{"formula": "tetragonal MgZnSi₂P₄", "sg": "I-4", "case": "(110) slab, P termination above MgSi, from the bulk band edges", "xc": "HSE", "electron affinity [eV]": 3.67}
{"formula": "orthorhombic Ba₄GeSiS₈", "sg": "Pmc2₁", "case": "(110) slab, 2 Ba termination above S, from the bulk band edges", "xc": "r2SCAN+rVV10", "electron affinity [eV]": 2.01}
{"formula": "monoclinic CaV₃O₈", "sg": "C2/m", "case": "(001) slab, half a plane of Ca termination above O, from the bulk band edges", "xc": "HSE", "electron affinity [eV]": 3.82}
{"formula": "RhVO4", "sg": "Cmcm", "case": "(112) surface, ending in 2 O over O, from the bulk band edges", "xc": "HSE", "electron affinity [eV]": 5.32}
{"formula": "tetragonal Ba₂Mn₂OSe₂F₂", "sg": "I4/mmm", "case": "(103) slab, half a plane of MnO termination above Se, from the bulk band edges", "xc": "HSE", "electron affinity [eV]": 1.84}
{"formula": "triclinic Ba₂NdMoO₆", "sg": "P-1", "case": "(010) slab, half a plane of Nd termination above BaO₂, from the bulk band edges", "xc": "r2SCAN+U", "remark": "The ionisation energy lies outside the usual range, so it may be wrong; 4f levels left out", "electron affinity [eV]": 0.77}
{"formula": "monoclinic Gd₁₁Y₅O₂₄", "sg": "C2", "case": "(110) slab, GdO₂ termination above Y₂O₂, GdO₂, GdO₃, 2 Gd and GdO₃, from the bulk band edges", "xc": "HSE", "electron affinity [eV]": 0.53}
{"formula": "tetragonal Ba₂TbNbO₆", "sg": "I4/m", "case": "(001) slab, O termination above 2 Ba, from the bulk band edges", "xc": "HSE", "remark": "4f levels left out", "electron affinity [eV]": 0.23}
{"formula": "alpha-GaPO4", "sg": "P3121", "case": "(01-12) surface, ending in O over O, from the bulk band edges", "xc": "HSE", "electron affinity [eV]": 2.61}
{"formula": "triclinic Cu₄In₃AlSe₈", "sg": "P1", "case": "(01-5) slab, Cu₄In₃AlSe₆ termination above 2 Se, from the bulk band edges", "xc": "r²SCAN", "electron affinity [eV]": 4.75}
{"formula": "orthorhombic Cs₂LiVO₄", "sg": "Cmc2₁", "case": "(041) slab, Cs termination above O, CsLi, 2 O, Li and V, from the bulk band edges", "xc": "HSE", "electron affinity [eV]": -0.52}
{"formula": "monoclinic K₂B₁₂F₁₂", "sg": "C2/c", "case": "(110) slab, 2 F (out of 3 F) termination above half a plane of K, F (out of 3 F) and 2 B, from the bulk band edges", "xc": "r²SCAN", "electron affinity [eV]": 3.39}
{"formula": "Ba₂GdNbO₆ double perovskite", "sg": "I4/m", "case": "(110) slab, O termination above 2 Ba, from the bulk band edges", "xc": "r²SCAN", "electron affinity [eV]": 0.62}
{"formula": "brannerite-type MnV₂O₆", "case": "(10-1) slab, O termination above O and VO, from the bulk band edges", "xc": "HSE", "electron affinity [eV]": 4.74}
{"formula": "X2-Lu2SiO5", "sg": "C2/c", "case": "(20-1) surface, ending in O over O, from the bulk band edges", "xc": "HSE", "electron affinity [eV]": 1.38}
{"formula": "monoclinic HfO2", "sg": "P21/c", "case": "(10-1) surface, ending in O over Hf, from the bulk band edges", "xc": "r²SCAN", "electron affinity [eV]": 2.26, "measured": "HfO2 (phase not stated): electron affinity = 2.7 eV"}
{"formula": "monoclinic SrB₂S₄", "sg": "P2₁/c", "case": "(010) slab, S termination above B, from the bulk band edges", "xc": "HSE", "electron affinity [eV]": 2.33}
{"formula": "La7GdO12", "sg": "I212121", "case": "(101) surface, ending in O over La3O3, from the bulk band edges", "xc": "r²SCAN", "electron affinity [eV]": 0.49}
{"formula": "orthorhombic NdPS", "sg": "Pnma", "case": "(100) slab, P termination above NdS, from the bulk band edges", "xc": "r²SCAN", "remark": "4f levels left out", "electron affinity [eV]": 3.80}
{"formula": "rhombohedral RbLuS₂", "sg": "R-3m", "case": "(10-11) slab, half a plane of Rb termination above S, from the bulk band edges", "xc": "r2SCAN+rVV10", "electron affinity [eV]": 1.76}
{"formula": "tetragonal Ba₈Sb₄H₂O", "sg": "I4/mmm", "case": "(001) slab, Ba termination above Sb, from the bulk band edges", "xc": "HSE", "electron affinity [eV]": 2.49}
{"formula": "tetragonal ZnBeO₂", "sg": "I-42d", "case": "(110) slab, O termination above ZnBe, from the bulk band edges", "xc": "HSE", "electron affinity [eV]": 2.82}
{"formula": "KAsO3", "sg": "P212121", "case": "(011) surface, ending in KO over KO and O, from the bulk band edges", "xc": "r²SCAN", "electron affinity [eV]": 2.29}
{"formula": "orthorhombic Sb₂Se₃", "case": "(201) slab, Se termination above Sb, from the bulk band edges", "xc": "r2SCAN+rVV10", "electron affinity [eV]": 4.22, "measured": "Sb2Se3 (Pnma): electron affinity = 4.15 eV"}